First-principles data

1. monoclinic zirconia, Pd substituting for Zr (PdZr), net spin 0 μB at charge 0 and 1 μB at charge -1: r2SCAN (remark: such barriers missed their lab check, and real ones can be far lower) electron capture barrier from Marcus theory (initial charge state 0) 0.42 eV
2. α-alumina (space group R3̄c, #167), Pt substituting for Al (PtAl), net spin 2 μB at charge -1 and 1 μB at charge -2: HISS (remark: one charge is never the lowest (negative U); such barriers missed their lab check, and real ones can be far lower) electron capture barrier from Marcus theory (initial charge state -1) 0.03 eV
3. zinc-blende gallium arsenide, O–vacancy complex (OAs–VGa), net spin 2 μB at charge 0 and 1 μB at charge -1: HISS (remark: the carrier changes its orbital on the way; such barriers missed their lab check, and real ones can be far lower) electron capture barrier from Marcus theory (initial charge state 0) 1.25 eV, hole capture barrier from Marcus theory (initial charge state -1) 0.02 eV
4. diamond cubic silicon, Ga–Ga complex (GaSi–GaSi), net spin 0 μB at charge 0 and 1 μB at charge -1: HSE06 (remark: such barriers missed their lab check, and real ones can be far lower) electron capture barrier from Marcus theory (initial charge state 0) 0.08 eV, hole capture barrier from Marcus theory (initial charge state -1) 0.06 eV
5. rutile titanium dioxide (space group P4₂/mnm, #136), Au substituting for Ti (AuTi), net spin 0 μB at charge -1 and 1 μB at charge -2: DD-r2SCAN (remark: depends on the cell's size; a lower state was found; such barriers missed their lab check, and real ones can be far lower) electron capture barrier from Marcus theory (initial charge state -1) 0.01 eV
6. zinc-blende gallium phosphide, Co substituting for Ga (CoGa), net spin 2 μB at charge 0 and 3 μB at charge -1: DD-r2SCAN (remark: depends on the cell's size; such barriers missed their lab check, and real ones can be far lower) hole capture barrier from Marcus theory (initial charge state -1) 0.17 eV
7. hexagonal gallium nitride, Fe–vacancy complex (FeGa–VGa), net spin 5 μB at charge -1 and 6 μB at charge -2: HSE06 (remark: may be a broken-symmetry spin state; the spin is unsure; the carrier's state changes on the way, so the curve is extrapolated; such barriers missed their lab check, and real ones can be far lower) electron capture barrier from Marcus theory (initial charge state -1) 0.47 eV
8. zinc-blende SiGe (space group F-43m), C on Si's site next to a vacancy of Ge, an ordered alloy, net spin 0 μB at charge 0 and 1 μB at charge -1: HISS (remark: the same atoms are lower as another defect; the spin is unsure; may be a broken-symmetry spin state; other motions may carry the capture; the carrier changes its orbital on the way; such barriers missed their lab check, and real ones can be far lower) electron capture barrier from Marcus theory (initial charge state 0) 0.05 eV